Compound; Symmetry; Case; Functional; Remark; Result
O5Ta2; Pmmn, no. 59; -2.25% strain along the [010] axis, no transverse cell relaxation; PBE; -; "mh* (harmonic average over directions) 2.271 m₀; E_strained − E_unstrained 7.765 meV/atom; tension-positive uniaxial stress -7.878 GPa"
ordered Ge1.5Si1.5P4; C2, no. 5; -; LDA; -; N(E) within ~0.4 eV of EF 0.274 states/eV per atom
C2GaNb; P63mc, no. 186; under biaxial strain of +3% in the (11-20) plane; MACE-MPA-0 (machine-learned potential); doubtful: it relaxed to a cell whose proportions differ from the given one's by over 8%; lowest ω_opt(Γ) (< 0 if imaginary) 80.84 cm⁻¹
β-N4Sn3; P63/m, no. 176; -0.75% uniaxial deformation along [0001]; SevenNet-l3i5+D3(BJ) (machine-learned potential); -; "E_strained − E_unstrained 0.570 meV/atom; tension-positive uniaxial stress -1.459 GPa"
Al2CGeMg; P3m1, no. 156; at a pressure of 3 GPa; r²SCAN; -; average volume per atom 14.8 Å³/atom
ordered PbS0.375Se0.625; Pm, no. 6; (001) in-plane biaxial strain of +1.6%, no out-of-plane cell relaxation; rev-vdW-DF2; -; "mh* (harmonic average over directions) 0.160 m₀; E_strained − E_unstrained 5.163 meV/atom; mean in-plane stress (negative in compression) 1.785 GPa"
ordered Ge0.5Si2.5N4; Pm, no. 6; under biaxial strain of -1.6% in the (001) plane; SevenNet-0+D3(BJ) (machine-learned potential); -; average volume per atom 10.5 Å³/atom
O6SnTiZn2; R3, no. 146; +1.5% strain along the [0001] axis, no transverse cell relaxation; PBEsol; -; calculated direct band gap 2.789 eV
ordered Al0.5Ga1.5O3; R3, no. 146; -; PBE; -; me* 0.26 m₀
LiMg14O16Sb; P4/mmm, no. 123; -; PET-OMAD-S (machine-learned potential); -; average volume per atom 9.8 Å³/atom
CdMnO2; P3m1; -; PET-OMat-S (machine-learned potential); -; "C44 23.14 GPa; ν (Hill average) 0.395; speed of sound (longitudinal, polycrystalline) 4.911 km/s; isotropic aggregate VS 2.045 km/s; Debye temperature ΘD from the average sound velocity 275.3 K"
rock salt NZr; Fm-3m, no. 225; under biaxial strain of +1% in the (001) plane; RPBE; -; "N(E) within ~0.2 eV of EF 0.351 states/eV per atom; average vF 9.695 10⁵ m/s; E_strained − E_unstrained 4.180 meV/atom; mean in-plane stress (negative in compression) 5.332 GPa"